Calculated properties

Task: estimate the hybrid DFT (HSE06) result for tetragonal Zr3GeO8 (No. 121).
Answer: calculated largest gap near EF 5.694 eV and calculated energy separation between the highest filled and lowest empty states 5.694 eV